Q: What does dielectric-dependent range-separated hybrid r2SCAN give for free-standing 2H-WSe2 monolayer with Sn at the W site (remark: such values missed their lab check)?
A: The (+1/0) charge transition level above the VBM is 0.56 eV, the (+1/0) charge transition level below the CBM is 2.02 eV, the (+1/0) transition level referenced to vacuum is -5.21 eV, the (0/-1) charge transition level above the VBM is 1.36 eV, the (0/-1) charge transition level below the CBM is 1.22 eV and the (0/-1) transition level referenced to vacuum is -4.41 eV.

Q: What does DD-RSH-CAM give for Be on C's site in C [Fd-3m]?
A: The (+1/0) charge transition level above the VBM is 0.62 eV, the (+1/0) charge transition level below the CBM is 4.93 eV, the (0/-1) charge transition level above the VBM is 1.12 eV, the (0/-1) charge transition level below the CBM is 4.44 eV, the (-1/-2) charge transition level above the VBM is 2.32 eV and the (-1/-2) charge transition level below the CBM is 3.23 eV.

Q: What does dielectric-dependent range-separated hybrid r2SCAN give for Au_Pt defect in a free-standing 1T-PtSe2 monolayer (remark: such values missed their lab check)?
A: The (+1/0) charge transition level above the VBM is 0.83 eV, the (+1/0) charge transition level below the CBM is 1.65 eV, the (+1/0) transition level referenced to vacuum is -5.62 eV, the (0/-1) charge transition level above the VBM is 1.71 eV, the (0/-1) charge transition level below the CBM is 0.77 eV and the (0/-1) transition level referenced to vacuum is -4.74 eV.

Task: estimate the r2SCAN+rVV10 on r2SCAN geometries result for Cu interstitial in hydrogenated amorphous silicon carbonitride (a-SiCN:H, 21 at.% H) (mean over cells' lowest sites) (remark: not checked against measurements; the glass is a bond-switching model; the guest binds to a flaw of the glass in some cells; an electronic state is unsure; inside a band).
Answer: (+2/+1) charge transition level above the VBM -0.50 eV

Task: estimate the HSE06 hybrid DFT result for interstitial Ir in β-Si3N4 [P63/m] (in its lowest form at each charge) (remark: not checked against measurements).
Answer: (+1/0) charge transition level above the VBM 3.13 eV, ∂(ε(+1/0) − E_VBM)/∂P 7 meV/GPa and shift per unit pressure of the (+1/0) trap depth measured from the conduction band edge, E_C − E_T 6 meV/GPa

Q: What does G₀W₀@r2SCAN + r2SCAN+rVV10 relaxation energies give for a Nb substitutional on B in hexagonal boron nitride (remark: less sure for a partly filled d or f shell; an unsure finite-size correction; the host's gap may be too narrow; not converged with the cell's size; not checked against measurements)?
A: The (+2/+1) charge transition level above the VBM is 1.72 eV.

Task: estimate the G₀W₀@r2SCAN + r2SCAN relaxation energies result for a Ge substitutional on Al in normal spinel magnesium aluminium oxide (remark: the host's gap may be too narrow; not converged with the cell's size; not checked against measurements).
Answer: (+1/-1) charge transition level above the VBM 6.38 eV

Task: estimate the r2SCAN with HSE06 band edges result for the Ag interstitial in tetragonal zirconium(IV) oxide (remark: a lower state may be missing; less sure for a partly filled d or f shell; a charge may not be stable; the host's gap may be too narrow).
Answer: (+3/+2) charge transition level above the VBM 1.50 eV, (+3/+2) charge transition level below the CBM 4.20 eV, (+2/+1) charge transition level above the VBM 1.52 eV and (+2/+1) charge transition level below the CBM 4.19 eV

Q: What does r2SCAN with HSE06 band edges give for In on Ba's site in rhombohedral BaTiO3 [R3m] (remark: a charge may not be stable; the host's gap is unsure; this method missed its lab check)?
A: The (+1/0) charge transition level above the VBM is 2.61 eV, the (+1/0) charge transition level below the CBM is 1.35 eV, the (0/-1) charge transition level above the VBM is 2.85 eV and the (0/-1) charge transition level below the CBM is 1.10 eV.

Q: What does HSE06 hybrid DFT give for the H interstitial in monoclinic hafnium(IV) oxide (net spin 0 μB at charge +1 and 1 μB at charge 0, in a metastable form at charge 0) (remark: one charge is never the lowest (negative U))?
A: The (+1/0) charge transition level above the VBM is 5.47 eV and the (+1/0) charge transition level below the CBM is 0.25 eV.

Q: What does HSE06 hybrid DFT give for free-standing 2H-MoSe2 monolayer with Sn at the Se site (remark: such values missed their lab check)?
A: The (+1/0) charge transition level above the VBM is 0.19 eV, the (+1/0) charge transition level below the CBM is 1.78 eV, the (+1/0) transition level referenced to vacuum is -5.53 eV, the (0/-1) charge transition level above the VBM is 1.31 eV, the (0/-1) charge transition level below the CBM is 0.66 eV and the (0/-1) transition level referenced to vacuum is -4.41 eV.

Task: estimate the HSE06 hybrid DFT result for free-standing InSe monolayer with Bi at the In site (remark: such values missed their lab check).
Answer: (+1/0) charge transition level above the VBM 0.52 eV, (+1/0) charge transition level below the CBM 1.75 eV, (+1/0) transition level referenced to vacuum -5.92 eV, (0/-1) charge transition level above the VBM 2.48 eV, (0/-1) charge transition level below the CBM -0.21 eV and (0/-1) transition level referenced to vacuum -3.95 eV

Q: What does HSE06 hybrid DFT give for Rh on Ga's site in ZnInGaO4 [R3m] (remark: less sure for a partly filled d or f shell; the host's gap may be too narrow)?
A: The (+1/0) charge transition level above the VBM is 1.05 eV, the (+1/0) charge transition level below the CBM is 1.99 eV, the (0/-1) charge transition level above the VBM is 2.79 eV and the (0/-1) charge transition level below the CBM is 0.24 eV.

Q: What does HSE06 hybrid DFT give for vanadium (V, which isn't a vacancy) on Ga's site in β-Ga2O3 [C2/m] (on the 4i site with 6 O neighbours at a mean 2.00 Å) (remark: less sure for a partly filled d or f shell; the host's gap may be too narrow; this method missed its lab check)?
A: The (+2/+1) charge transition level above the VBM is 1.01 eV, the (+2/+1) charge transition level below the CBM is 3.21 eV, the (+1/0) charge transition level above the VBM is 2.37 eV and the (+1/0) charge transition level below the CBM is 1.85 eV.

Q: What does r2SCAN meta-GGA give for a lattice vacancy in elemental silicon-I (net spin 0 μB at charge +2 and 1 μB at charge +1) (remark: one charge would lose its carrier to a band; may be wrong, to judge by measurements; this method missed its lab check)?
A: The (+2/+1) charge transition level above the VBM is -0.12 eV and the (+2/+1) charge transition level below the CBM is 0.89 eV.

Q: What does DD-RSH-CAM give for In on Al's site in wurtzite AlN [P63mc] (remark: a charge may not be stable)?
A: The (0/-2) charge transition level above the VBM is 6.26 eV and the (0/-2) charge transition level below the CBM is 0.14 eV.

Q: What does rev-vdW-DF2 give for free-standing 2H-MoTe2 monolayer with Pt at the Mo site (remark: its spin or shape changed in this method; such values missed their lab check)?
A: The (0/-1) charge transition level above the VBM is 0.72 eV, the (0/-1) charge transition level below the CBM is 0.39 eV, the (0/-1) transition level referenced to vacuum is -4.36 eV, the (-1/-2) charge transition level above the VBM is 1.35 eV, the (-1/-2) charge transition level below the CBM is -0.24 eV and the (-1/-2) transition level referenced to vacuum is -3.73 eV.

Task: estimate the r2SCAN+rVV10 with HSE06 band edges result for the Ru interstitial in ordered In0.75Al0.25As [No. 215] (an ordered alloy) (remark: a lower state may be missing; spin-orbit coupling matters here, and is left out; less sure for a partly filled d or f shell).
Answer: (+2/+1) charge transition level above the VBM 0.38 eV, (+2/+1) charge transition level below the CBM 0.66 eV, (+1/0) charge transition level above the VBM 0.68 eV and (+1/0) charge transition level below the CBM 0.36 eV

Task: estimate the HSE06 hybrid DFT result for silicon interstitial embedded in the layer of an unsupported 2H-WS2 monolayer (remark: the same atoms are lower as another defect; such values missed their lab check).
Answer: (+1/0) charge transition level above the VBM 0.45 eV, (+1/0) charge transition level below the CBM 1.92 eV and (+1/0) transition level referenced to vacuum -5.67 eV

Task: estimate the DD-RSH-CAM result for a Mo substitutional on Cd in wurtzite cadmium(II) selenide [No. 186] (remark: spin-orbit coupling matters here, and is left out; less sure for a partly filled d or f shell).
Answer: (+2/+1) charge transition level above the VBM 0.98 eV, (+2/+1) charge transition level below the CBM 1.13 eV, (+1/0) charge transition level above the VBM 1.63 eV and (+1/0) charge transition level below the CBM 0.47 eV

Q: What does DD-r2SCAN give for Ir on Si's site in zinc-blende SiGe [F-43m] (an ordered alloy, in its lowest form at each charge) (remark: not checked against measurements)?
A: The (+1/0) charge transition level above the VBM is 0.53 eV, the ∂(ε(+1/0) − E_VBM)/∂P is 0 meV/GPa and the shift per unit pressure of the (+1/0) trap depth measured from the conduction band edge, E_C − E_T is -16 meV/GPa.

Task: estimate the HSE06 hybrid DFT result for a C-site vacancy in 4H-carborundum [No. 186] (in its lowest form at each charge) (remark: not checked against measurements).
Answer: (+2/+1) charge transition level above the VBM 1.70 eV, ∂(ε(+2/+1) − E_VBM)/∂P -6 meV/GPa and shift per unit pressure of the (+2/+1) trap depth measured from the conduction band edge, E_C − E_T 8 meV/GPa

Task: estimate the rev-vdW-DF2 result for free-standing single layer of 1T-HfSe2 with one Se atom missing (remark: a shallow level, mostly set by the cell's size; depends on the cell's size; such values missed their lab check).
Answer: (+2/+1) charge transition level above the VBM 0.09 eV, (+2/+1) charge transition level below the CBM 0.48 eV, (+2/+1) transition level referenced to vacuum -5.61 eV, (+1/0) charge transition level above the VBM 0.38 eV, (+1/0) charge transition level below the CBM 0.18 eV and (+1/0) transition level referenced to vacuum -5.31 eV

Task: estimate the HSE06 hybrid DFT result for N-doped amorphous In-Ga-O (one N_O, In:Ga = 1:5) (at an O site originally bonded to Ga at 1.84 Å, Ga at 1.90 Å, Ga at 1.98 Å) (remark: a learned potential made the glass; not checked against measurements, and a related check on crystals missed; one site in one model; includes a lasting rearrangement of the glass).
Answer: (+1/-1) charge transition level above the VBM 2.17 eV

Q: What does DD-RSH-CAM give for interstitial Cr in GaAl7N8 [Cm] (an ordered alloy) (remark: a lower state may be missing; less sure for a partly filled d or f shell; this method missed its lab check)?
A: The (+3/+2) charge transition level above the VBM is 2.38 eV, the (+3/+2) charge transition level below the CBM is 3.61 eV, the (+2/+1) charge transition level above the VBM is 3.82 eV, the (+2/+1) charge transition level below the CBM is 2.17 eV, the (+1/0) charge transition level above the VBM is 4.49 eV and the (+1/0) charge transition level below the CBM is 1.50 eV.

Task: estimate the DD-RSH-CAM result for the Ag interstitial in rutile tin(IV) oxide (remark: a lower state may be missing; less sure for a partly filled d or f shell; the host's gap may be too wide; this method missed its lab check).
Answer: (+3/+2) charge transition level above the VBM 0.98 eV, (+3/+2) charge transition level below the CBM 3.16 eV, (+2/+1) charge transition level above the VBM 2.19 eV and (+2/+1) charge transition level below the CBM 1.95 eV

Q: What does DD-r2SCAN give for a Mg substitutional on Al in rhombohedral lanthanum aluminium oxide (in its lowest form at each charge) (remark: not checked against measurements)?
A: The (0/-1) charge transition level above the VBM is 0.68 eV.

Q: What does HSE06 hybrid DFT give for a Fe substitutional on Al in α-aluminum(III) oxide [No. 167] (remark: less sure for a partly filled d or f shell; the host's gap may be too narrow; this method missed its lab check)?
A: The (+2/+1) charge transition level above the VBM is 0.50 eV, the (+2/+1) charge transition level below the CBM is 7.61 eV, the (+1/0) charge transition level above the VBM is 1.14 eV, the (+1/0) charge transition level below the CBM is 6.97 eV, the (0/-1) charge transition level above the VBM is 4.22 eV and the (0/-1) charge transition level below the CBM is 3.89 eV.

Task: estimate the HSE06 hybrid DFT result for a Sc substitutional on Ga complexed with a N-site vacancy in alpha-gallium mononitride (net spin 1 μB at charge +2 and 0 μB at charge +1).
Answer: (+2/+1) charge transition level above the VBM 0.38 eV and (+2/+1) charge transition level below the CBM 2.83 eV

Task: estimate the G₀W₀@r2SCAN + r2SCAN+rVV10 relaxation energies result for the Al interstitial in zinc telluride [No. 216] (remark: a lower state may be missing; the guest may have taken a host atom's site; spin-orbit coupling matters here, and is left out; not converged with the cell's size; not checked against measurements).
Answer: (+2/+1) charge transition level above the VBM 0.73 eV

Task: estimate the r2SCAN+rVV10 with HSE06 band edges result for the Mo interstitial in cubic gallium(III) antimonide (remark: an unsure finite-size correction; a lower state may be missing; spin-orbit coupling matters here, and is left out; less sure for a partly filled d or f shell).
Answer: (+1/0) charge transition level above the VBM 0.39 eV and (+1/0) charge transition level below the CBM 0.49 eV

Task: estimate the DD-PBE0 on r2SCAN geometries result for an extra Ge atom in amorphous Si3N4 (mean over cells' lowest sites) (remark: not checked against measurements; a learned potential made the glass; the guest binds to a flaw of the glass in some cells; a charge between them is left out, as it didn't stay on the guest).
Answer: (+4/+2) charge transition level above the VBM 0.69 eV